{"compound": "otherwise H-covered Si(001)-2×1 with unrebonded SB steps", "system": "reaction CH3* + H* → CH4(g) (recombinative desorption) at two neighbouring atoms of a step's edge (Si-CH3 and Si-H), 4.73 nm² cell", "method": "r²SCAN+rVV10", "remark": "this method missed its lab check on barriers; a spin crossing wasn't calculated; a state with two lone dangling bonds may have a lower, spin-polarized form", "activation energy Ea [eV]": 2.99}
{"compound": "hydroxylated (101) surface of α-cristobalite SiO2, 4.9 OH nm⁻², all single silanols", "system": "reaction Zr-O-H* + Hf(NMe2)4 → Zr-O-Hf(NMe2)3* + HNMe2 (next cycle's ligand exchange; following O-H* + ZrCl4 → O-ZrCl3* + HCl and then O-ZrCl3* + H2O → O-ZrCl2(OH)* + HCl and then O-ZrCl2(OH)* + H2O → O-ZrCl(OH)2* + HCl and then O-ZrCl(OH)2* + H2O → O-Zr(OH)3* + HCl; the grafted Zr is bonded to one O and one OH of the surface), 1.63 nm² cell", "method": "r²SCAN+rVV10", "remark": "this method missed its lab check on barriers; a lower path may exist", "Ea from the adsorbed state [eV]": 0.15, "apparent activation energy (TS relative to the separated reactants) [eV]": -1.96, "reverse barrier from the adsorbed products [eV]": 1.03, "overall barrier height, largest energy difference between any state and a later, higher one, counting desorption [eV]": 1.47}
{"compound": "(2×1) phase of H-covered Si(001)", "system": "reaction H* + H* → H2(g) (recombinative desorption) at the two atoms of one dimer (Ge-H and Ge-H), 2.36 nm² cell", "method": "RPBE//r²SCAN+rVV10", "remark": "r2SCAN+rVV10 missed its lab check on barriers", "activation energy Ea [eV]": 2.08, "reverse barrier from the adsorbed products [eV]": 1.03}
{"compound": "β-Si3N4(0001) surface with 6.0 NH2/nm² and 6.0 NH/nm²", "system": "reaction N-H* + HfCp(NMe2)3 → N-Hf(C5H5)(NMe2)2* + HNMe2 (first ligand exchange), 1.50 nm² cell", "method": "ωB97M-V//r²SCAN+rVV10", "remark": "r2SCAN+rVV10 missed its lab check on barriers", "Ea from the adsorbed state [eV]": 1.19, "apparent activation energy (TS relative to the separated reactants) [eV]": 0.26, "reverse barrier from the adsorbed products [eV]": 0.43}